r2SCAN+rVV10 predicts that a gain peak (mostly the antisymmetric Si-O stretch of O bonded to two Si) in the infrared difference spectrum (after less before, reacting groups only, field normal to the surface, 20 cm-1 line width) of the step O-H* + SiMe2(NMe2)2 → O-SiMe(NMe2)2* + CH4 on α-cristobalite SiO2(101) surface with 4.9 single silanol groups per nm² (cell area 1.6 nm²) (remark: such values missed their lab check in r2SCAN+rVV10; the product may have lower forms) has a harmonic frequency of 1124 cm^-1.
LAK on r2SCAN geometries gives an In atom (bonded to 5 O; 2.78 Å from the defect) at interstitial H (charge +1; as a hydroxyl; nearest metals Ga at 2.4 Å, Ga at 2.6 Å, In at 2.7 Å, In at 2.8 Å and In at 2.8 Å) in glassy InGaZnO4 (remark: such values missed their lab check, which had only other elements; a learned potential made the glass) a C_Q(¹¹⁵In) of 260 MHz.